Formula & System & Method & Remark & Result \\
\hline
O_i near the amorphous SiO2/amorphous InGaZnO4 interface, model 2 & within the a-InGaZnO4 film, 4.0 Å away from interface no. 2, (2 In, 1 Zn)-coordinated at net charge +1, (2 In, 1 Zn)-coordinated at net charge -2 & hybrid DFT (HSE06) & one site in one model; a metastable level; the glass itself may hold the carrier; the defect moves or rebonds away from this site; not converged with the cell's size; its depth differs with its charge; this method missed its lab check & ε(0/-1) − E_VBM, a-InGaZnO4 2.26 eV; conduction band minimum of amorphous InGaZnO4 minus the (0/-1) charge transition level 0.36 eV; ε(0/-1) − E_VBM, a-SiO2 3.00 eV; conduction band minimum of amorphous SiO2 minus the (0/-1) charge transition level 4.47 eV \\
N on O's site near the interface of amorphous Al2O3 on amorphous InGaZnO4 & 2.7 Å into the amorphous InGaZnO4 from interface 2, at a site bonded to 1 Ga + 2 In + 1 Zn & TASK & one site in one model; a metastable level in HSE06; the glass itself may hold the carrier; includes a wider rearrangement of the stack; the same calculation in HSE06 missed its lab check & ε(0/-1) − E_VBM, a-InGaZnO4 0.61 eV \\